Simulation summary

Compound	Space group	Case	Functional	Remark	Result
o-Hf0.5Zr0.5O2(100)/a-SiO2 heterostructure	-	Hf atom (bonded to 5 O at 1.99 to 2.46 Å and 2 F at 2.16 to 2.26 Å; bonded to the added F; 0.7 Å into the orthorhombic Hf0.5Zr0.5O2 from the interface) at an O vacancy with added 2 F (charge 0; 0.7 Å into the orthorhombic Hf0.5Zr0.5O2 from the interface) in a stack	PBEsol ΔSCF on HSE06 geometries	atoms' shifts narrowly missed their lab check; one small model of the interface; the alloy is an ordered stand-in; the frozen core made Hf's shifts 21% too large in test molecules	Hf 4f core-level shift from the average line within undefected orthorhombic-phase Hf0.5Zr0.5O2 0.90 eV; ΔEIS(Hf 4f) relative to the mean line in defect-free o-Hf0.5Zr0.5O2 0.69 eV; final-state part of the Hf 4f CLS vs. the mean line in the interior of defect-free o-Hf0.5Zr0.5O2 0.21 eV
monoclinic hafnium dioxide	P21/c	N at the O position neighboring Ba at the Hf position, charge -1, on the O site with 3 Hf at 2.04 to 2.14 Å, atom: Hf with 6 O at 1.99 to 2.79 Å and 1 N at 2.06 Å, 2.1 Å from the defect	r2SCAN ΔSCF	such values missed their lab check, which had only other elements; the frozen core may make Hf's shifts 10 to 20% too large	Hf 4f core-level binding energy shift from the defect-free crystal -0.44 eV; initial-state Hf 4f binding-energy shift with respect to the pristine crystal -0.37 eV; final-state term of the Hf 4f CLS (referenced to the defect-free bulk) -0.07 eV
HfO2/SiO2 on Si(001)	-	Hf atom (bonded to 6 O at 1.95 to 2.49 Å; 0.8 Å into the amorphous SiO2 from the SiO2/HfO2 interface nearest the channel's lower face) in a stack	PBEsol ΔSCF on HSE06 geometries	atoms' shifts narrowly missed their lab check; one small model of the interface; a final state kept from drawing electrons into an empty level; the frozen core made Hf's shifts 21% too large in test molecules; includes this model's interface dipole	Hf 4f binding energy shift relative to the average inside the amorphous HfO2 0.45 eV; Hf 4f XPS shift (initial-state part, referenced to the average peak position inside the amorphous HfO2 film) 0.22 eV; final-state part of the Hf 4f CLS (vs. a-HfO2 interior mean) 0.23 eV
monoclinic HfO2(001) on amorphous SiO2	-	Hf atom (bonded to 4 O at 1.94 to 2.23 Å and 1 Hf at 3.23 Å; 1.7 Å from the defect's centre; 1.0 Å into the monoclinic HfO2 from the interface) at an O vacancy (charge 0; 0.8 Å into the monoclinic HfO2 from the interface) in a stack	PBEsol ΔSCF on HSE06 geometries	atoms' shifts narrowly missed their lab check; one small model of the interface; the frozen core made Hf's shifts 21% too large in test molecules	EB(Hf 4f, with defect) − EB(Hf 4f, same atom without defect) -0.39 eV; initial-state Hf 4f binding energy shift relative to the same atom in the defect-free structure 0.00 eV; final-state component of the Hf 4f CLS vs. the same atom in the defect-free cell -0.39 eV